formula	system	functional	remark	harmonic wavenumber of the band's lowest mode [cm-1]	harmonic wavenumber of the band's highest mode [cm-1]
Si(100)-(2×1), with one NH2 and one H on each dimer, and every NH2 on the same side of the row	band of the wag of NH2 bonded to Si (mixed with the Si-N stretch of NH2 bonded to Si; 3 modes per cell) at the reacting site before the step N-H* + SiMe3(NMe2) → N-SiMe3* + HNMe2, 1.2 nm² cell	r2SCAN+rVV10	less sure, as it couples to atoms that were held	525	543
α-cristobalite SiO2(101) with a single-silanol density of 4.9 nm⁻²	band of the symmetric Hf-C stretch of CH bonded to two C and Hf (mixed with the skeletal bend at N bonded to two C and Hf; skeletal bend at HfH bonded to five C, N and O; 2 modes per cell) at the reacting site after the step O-Hf(C5H5)(NMe2)2* → O-HfH(C5H5)(NMe2)* + MeN=CH2 (earlier: HfCp(NMe2)3 binds at O-H and loses NMe2 as HNMe2), supercell cross-section 1.6 nm²	r2SCAN+rVV10	such values missed their lab check in r2SCAN+rVV10; the product may have lower forms; less sure, as it couples to atoms that were held	302	312